Computed values

Q: What does HSE06 give for the fluorine-scandium pair (F_O–Sc_Hf) in polar orthorhombic hafnium dioxide (Pca2_1) (charge +1, spin 1/2, on the O site with 3 Hf at a mean 2.10 Å, about C1 symmetry, nucleus: Sc with 6 O at 2.08 to 2.27 Å and 1 F at 2.15 Å, part of the defect, 2.27 Å from the atom with the most spin) (remark: transition-metal guests' couplings missed their lab check; a lower, rearranged state exists; the electron may be partly the host's own)?
A: The weakest principal component of the scandium-45 hyperfine interaction is -6.93 MHz, the principal ⁴⁵Sc hyperfine coupling constant (second largest in magnitude) is -9.21 MHz, the ⁴⁵Sc A-tensor principal component of largest magnitude is -9.83 MHz and the core spin-polarisation part of the isotropic HFCC of scandium-45 is 1.01 MHz.